DFT results

| Crystal | Space group | Case | experiment | Functional | Result |
|---|---|---|---|---|---|
| orthorhombic ordered Cs2AuSb0.5As0.5 | Amm2 | - | - | DFT (PBEsol) | hole mass (harmonic mean over directions) 0.936 m_e; shear modulus (Hill average) 5.56 GPa; Young's modulus (Hill average) 14.98 GPa; Poisson's ratio (Hill average) 0.346; longitudinal speed of sound in a polycrystal 1.956 km/s |
| Nb4CN | I-4m2 | - | - | WC | density of states within about 0.2 eV of the Fermi level 0.780 states/eV per atom |
| rhombohedral Al2CO (aluminum monoxycarbide) | R-3m | (10-10) in-plane biaxial strain of +0.75% | unstrained Al2CO (wurtzite, P63mc): density = 3.09 g/cm³ (X-ray density) | r2SCAN meta-GGA | lattice constant a 3.058 Å; lattice constant c 29.43 Å; density 3.408 g/cm³; mean distance to the nearest neighbour 1.953 Å; shortest distance from Al to its first shell of neighbours 1.900 Å; longest distance from Al to its first shell of neighbours 2.205 Å |
| AgCu | P4/nmm | - | - | PET-OMAD-S (machine-learned potential) | volume 14 Å³/atom |